Calculated properties

Task: estimate the r2SCAN+rVV10 result for hexagonal GeSb2Te4 (R-3m).
Answer: m_h* (ab plane) 0.072 m_e and hole effective mass along c 0.64 m_e

Task: estimate the r²SCAN result for CaThV2O8 (I-4m2).
Answer: electron effective mass in the ab plane 1.5 m_e and electron mass parallel to the c-axis 1.3 m_e

Q: What does r2SCAN+rVV10 give for CaY2Po4 (P2/m)?
A: The heat of formation is -1.42 eV atom⁻¹.

Q: What does r²SCAN give for BaLa4Cr4TiO15 (Cmmm)?
A: The T_N is 266 K, the mean-field transition temperature T_MF is 444 K, the Weiss constant θ is -487 K, the total magnon bandwidth W_mag is 88 meV, the largest spin-wave velocity is 29 km s⁻¹ and the magnon velocity (minimum) is 16 km s⁻¹.

Q: What does r²SCAN give for SrCaLa2In4 (R-3m)?
A: The orbital-resolved DOS at E_F for Sr 4d (eV⁻¹ per Sr atom) is 0.50, the orbital-resolved DOS at E_F for Ca 3d (eV⁻¹ per Ca atom) is 0.37, the orbital-resolved DOS at E_F for La 5d (eV⁻¹ per La atom) is 0.72, the orbital-resolved DOS at E_F for La 4f (eV⁻¹ per La atom) is 0.14, the orbital-resolved DOS at E_F for In 5s (eV⁻¹ per In atom) is 0.044 and the orbital-resolved DOS at E_F for In 5p (eV⁻¹ per In atom) is 0.47.

Q: What does r²SCAN give for Ca2Ta2O7 (C2/m)?
A: The second-order elastic constant C46 is 12.0 GPa.

Q: What does r2SCAN+U give for Li2CuPtO4 (P2/m)?
A: The magnetic moment per atom is 0.00 μ_B/atom.

Q: What does r²SCAN give for CsZn4SbO7 (P63mc)?
A: The heat of formation is -1.67 eV atom⁻¹.

Q: What does r²SCAN give for CaMg6ZnO8 (P4/mmm)?
A: The B_0 is 159 GPa.

Task: estimate the r²SCAN result for RbBaBiO4 (I4mm).
Answer: nearest-neighbour Bi–O distance 2.03 Å, nearest-neighbour Ba–O distance 2.65 Å and nearest-neighbour Rb–O distance 2.72 Å

Task: estimate the r²SCAN result for MgRhZn4 (F-43m).
Answer: real relative permittivity (n² − k²) at 633 nm 11 and ε_2 at 633 nm 13

Q: What does r2SCAN+rVV10 give for Sr4LaSe5 (I4/mmm)?
A: The Drude plasma frequency is 2.23 eV, the Fermi velocity v_F (rms) is 5.58 ×10⁵ m/s, the resistivity–mean free path product (ρλ) is 57.0 ×10⁻¹⁶ Ω m², the lowest plasma frequency ω_p is 0.73 eV, the plasma frequency along the direction where it is highest is 2.69 eV and the ρλ along the most favorable axis is 39.9 ×10⁻¹⁶ Ω m².